When Li migration in the +1 charge state along O-Si⁴⁺-O at the Si(001)/SiO2 interface under -1.5% strain (model B, around site 21, Si-O-Si angles 150° and 141°) is calculated with HSE06 (VASP, on relaxed structures), the formation energy referenced to the atom in crystalline Si and the host in the same charge state is -1.95 eV.
We ran HSE06 on P diffusion along Si⁴⁺–O–Si⁴⁺ in a-SiO2 (model F, site 5, ∠Si–O–Si = 117°, q = +1) and found that its formation energy referenced to the atom in crystalline Si and the host in the same charge state is 1.99 eV.
We ran HSE06 on boron migrating in charge state +1 along Si⁰-Si²⁺-O (entry 21, with 2.37 Å Si-Si bond and 134° Si-O-Si angle) at the model E interface between (110) silicon and SiO2 and found that its formation energy referenced to the atom in crystalline Si and the host in the same charge state is 0.96 eV, its energy after the jump minus energy before is 0.860 eV and its migration barrier is 2.19 eV.
When the O–Si(IV)–O diffusion step for gallium at the model E interface between Si(110) and SiO2 (around site 25, Si–O–Si angles of 157° and 138°) in a cell carrying charge +1 is calculated with HSE06, the formation energy referenced to the atom in crystalline Si and the host in the same charge state is 2.18 eV.